First-principles data

double perovskite strontium yttrium tantalate; r²SCAN; strongest infrared line wavenumber 520 cm⁻¹; maximum IR mode intensity 1180 km/mol; total infrared absorption intensity 11051 km/mol; highest polar LO phonon frequency 701 cm⁻¹
B-ditantalum pentoxide; r²SCAN; orientation-averaged linear CTE (100 K) 0.6 ppm/K; orientation-averaged linear CTE (200 K) 2.2 ppm/K; orientation-averaged linear CTE (300 K) 3.3 ppm/K; orientation-averaged linear CTE (400 K) 3.8 ppm/K; orientation-averaged linear CTE (500 K) 4.2 ppm/K; orientation-averaged linear CTE (700 K) 4.5 ppm/K; vs lab value: Ta2O5 (phase not stated): linear thermal expansion coefficient = 1.6 10⁻⁶/K
Bi₂OSr₄ (space group P2₁/m, monoclinic); r2SCAN+SOC (remark: The undoped crystal's own electrons and holes change the coefficient by 10 μV/K or more up to 10¹⁹ per cm³ at 600 K and up to 10²⁰ at 900 K, and the second set's often at heavier doping and lower temperature too. Those values, of which some even have their sign reversed, hang on the gap, and on giving electrons and holes the same relaxation time. r2SCAN usually makes a gap too narrow. HSE06 gives these bands a gap of 0.14 eV); relaxation-time-normalized conductivity at 300 K (undoped, third-highest principal value) 0.014 ×10¹⁸ per Ω m s; relaxation-time-normalized conductivity at 600 K (undoped, third-highest principal value) 0.24 ×10¹⁸ per Ω m s; relaxation-time-normalized conductivity at 900 K (undoped, third-highest principal value) 0.72 ×10¹⁸ per Ω m s
CaGeMg (space group P6̄2m, hexagonal), free holes; HSE06+SOC; highest power factor normalised by the relaxation time at 300 K 4.8 ×10¹⁰ W/(m K² s); highest power factor normalised by the relaxation time at 600 K 18 ×10¹⁰ W/(m K² s); highest power factor normalised by the relaxation time at 900 K 38 ×10¹⁰ W/(m K² s)
Cu₂S₃Si (space group Imm2, orthorhombic); r²SCAN (remark: without LO-TO splitting); highest optical phonon frequency at Γ 557 cm⁻¹
Cu2O(SeO3) (space group P21/c), at 300 K; r²SCAN; κL along a in a single 100 nm grain 2.7 W/(m K); κL along b in a single 100 nm grain 3.1 W/(m K); lattice contribution to the thermal conductivity along c within one grain of size 100 nm 2.2 W/(m K)
bismuth indate (space group Pnma, orthorhombic); r²SCAN; phonon contribution to the Helmholtz free energy (T = 50 K) 50 meV atom⁻¹; phonon contribution to the Helmholtz free energy (T = 100 K) 47 meV atom⁻¹; phonon contribution to the Helmholtz free energy (T = 200 K) 33 meV atom⁻¹; phonon contribution to the Helmholtz free energy (T = 298 K) 10 meV atom⁻¹; phonon contribution to the Helmholtz free energy (T = 600 K) -98 meV atom⁻¹; phonon contribution to the Helmholtz free energy (T = 1000 K) -300 meV atom⁻¹
titanium(III) nitride; r²SCAN; pressure shift rate of the highest-frequency vibrational mode 3.7 cm-1/GPa; Grüneisen parameter of the highest-frequency mode 2.10; γ_min for phonon modes with ω ≥ 50 cm-1 2.1; volumetric elastic modulus 296 GPa; vs lab value: bulk modulus = 292 GPa
BaC₂CuO₆ (space group P1̄, triclinic); r²SCAN (remark: has imaginary modes; without LO-TO splitting); highest optical phonon frequency at Γ 1543 cm⁻¹
FNpO₄P (space group P2₁/c, monoclinic); r2SCAN and HSE06; static dielectric constant 11
TiW₇ (space group Im3̄m, cubic), temperature: 600 K; r²SCAN; median mean free path of heat-carrying phonons 75 nm; κ-weighted median phonon speed 2.7 km s⁻¹; median lifetime of heat-carrying phonons 27 ps
O₁₄P₄SrV₂ (space group P1̄, triclinic); r2SCAN+U; linear strain along a (%) per 1% increase in volume 0.30; percentage b-axis strain at 1% volumetric strain -0.01; linear strain along c (%) per 1% increase in volume 0.55